We ran transition-state theory on optB88-vdW//r²SCAN+rVV10 on the reaction Hf(NMe2)4 → HfC8H24N4(H)* (in which the surface's O-H bond parts, with what it took from the surface in brackets; Hf(NMe2)4 = tetrakis(dimethylamido)hafnium) at a full inhibitor layer of dichlorodimethylsilane (bound by SiMe2Cl2 + H* → SiC2H6Cl* + HCl; 3.3 per nm²) on a-HfO2 (6.7 OH/nm²) (1.19 nm² surface unit cell, gas-phase pressure of 10 Pa) (remark: not checked against measurements; one patch of a glass that a learned potential made; the product can fall back, so it assumes a further step that takes 1 s; with estimated vibrations) and found that its common logarithm of the net per-site reaction rate in s⁻¹ at 150 °C, competition from other reactions ignored is -14.4, its common logarithm of the net per-site reaction rate in s⁻¹ at 250 °C, competition from other reactions ignored is -15.7 and its common logarithm of the net per-site reaction rate in s⁻¹ at 350 °C, competition from other reactions ignored is -16.5. We ran transition-state theory on optB88-vdW//r²SCAN+rVV10 on the reaction C2H5S* → C2H5* + S* at a full inhibitor layer of diethyl sulfide (bound by Et2S → C2H5S* + C2H5*; 2.7 per nm²) on bare W(110) surface (in-plane cell area 1.48 nm²) (remark: r2SCAN+rVV10 missed its lab check on layers' densities and losses; the loss may only thin the layer; the product can fall back, so it assumes a further step that takes 1 s; the products may lie far above their lowest places; with estimated vibrations) and found that its common logarithm of the net per-site reaction rate in s⁻¹ at 150 °C, competition from other reactions ignored is 10.2, its common logarithm of the net per-site reaction rate in s⁻¹ at 250 °C, competition from other reactions ignored is 8.5, its common logarithm of the net per-site reaction rate in s⁻¹ at 350 °C, competition from other reactions ignored is 7.1 and its common logarithm of the net per-site reaction rate in s⁻¹ at 450 °C, competition from other reactions ignored is 6.1. When the reaction O-[C6H15Si]* + Ru(EtCp)2 → O-Ru(EtCp)* + [C6H15Si]EtCp (Ru(EtCp)2 = bis(ethylcyclopentadienyl)ruthenium) at a full inhibitor layer of (tert-butyl)(dimethylamino)dimethylsilane (bound by SiMe2(tBu)(NMe2) + H* → SiC6H15* + C2H7N; 2.1 per nm²), less one molecule per cell, on a-SiO2 (4.1 OH/nm²) (1.45 nm² surface unit cell, gas-phase pressure of 10 Pa) is calculated with transition-state theory on ωB97M-V//r²SCAN+rVV10 (remark: not checked against measurements; from a constrained structure, not a true saddle; one patch of a glass that a learned potential made; the final products' energy is unknown; the slab has a lower form; with estimated vibrations), the common logarithm of the net per-site reaction rate in s⁻¹ at 150 °C, competition from other reactions ignored is -54.1, the common logarithm of the net per-site reaction rate in s⁻¹ at 250 °C, competition from other reactions ignored is -44.4 and the common logarithm of the net per-site reaction rate in s⁻¹ at 350 °C, competition from other reactions ignored is -37.8. We ran transition-state theory on rev-vdW-DF2//r²SCAN+rVV10 on the reaction InMe3 → InMe2* + Me* (InMe3 = trimethylindium) at a full inhibitor layer of aniline (bound by aniline → C6H6N* + ½ H2; 4.5 per nm²) on TiN (100), bare (1.78 nm² surface unit cell, gas-phase pressure of 10 Pa) (remark: not checked against measurements; a higher saddle may lie on the way; no saddle was found; the product can fall back, so it assumes a further step that takes 1 s; the products lie above the transition state; with estimated vibrations) and found that its common logarithm of the net per-site reaction rate in s⁻¹ at 150 °C, competition from other reactions ignored is -37.9, its common logarithm of the net per-site reaction rate in s⁻¹ at 250 °C, competition from other reactions ignored is -33.4 and its common logarithm of the net per-site reaction rate in s⁻¹ at 350 °C, competition from other reactions ignored is -30.3. We ran transition-state theory on rev-vdW-DF2//r²SCAN+rVV10 on the reaction Hf(NMe2)4 → HfC8H24N4(H)* (in which its N bonds to the surface's H, with what it took from the surface in brackets; Hf(NMe2)4 = tetrakis(dimethylamido)hafnium) on Ru(0001)-(1×1)-H with H in fcc sites (1.01 nm² surface unit cell, gas-phase pressure of 10 Pa) (remark: this method missed its lab check on sticking probabilities; another reaction may be faster; the product can fall back, so it assumes a further step that takes 1 s) and found that its common logarithm of the net per-site reaction rate in s⁻¹ at 150 °C, competition from other reactions ignored is -4.4, its common logarithm of the net per-site reaction rate in s⁻¹ at 250 °C, competition from other reactions ignored is -6.8, its common logarithm of the net per-site reaction rate in s⁻¹ at 350 °C, competition from other reactions ignored is -8.4 and its common logarithm of the net per-site reaction rate in s⁻¹ at 450 °C, competition from other reactions ignored is -9.5.